{"compound": "gas-phase SiH₂Cl₂ activation by Mo(C₆H₆)(CO)₂ through oxidative addition to yield Mo(SiH₂Cl)(C₆H₆)Cl(CO)₂", "method": "ωB97M-V//ωB97X-D3(BJ)", "remark": "this method missed its lab check on activation energies; part of the path wasn't followed, so the barrier may be higher", "Δ‡H at 298 K (singlet PES, referenced to separated reactants) [kJ mol⁻¹]": -50.6}
{"compound": "4H-silicon carbide", "system": "complex of Al at the Si position and Cl at the C position (Al_Si–Cl_C), 4H polytype, charge +2, on the Si site with 4 C at 1.88 to 1.89 Å and the C site with 4 Si at 1.89 Å, atom: C with 3 Si at 1.85 to 1.88 Å and 1 Al at 1.91 Å, 1.9 Å from the defect", "method": "HSE06 ΔSCF on r2SCAN geometries", "remark": "such values missed their lab check", "C 1s core-level shift relative to the same site in the perfect crystal [eV]": 0.15, "C 1s core-level binding energy shift relative to the average over C sites in the perfect crystal [eV]": 0.13}